Ba4Bi2O in I4mm, no. 107 by r²SCAN → average volume per atom 37.9 Å³ per atom
Ta5Nb4 in Fmmm, no. 69 by r²SCAN → average volume per atom 18.0 Å³ per atom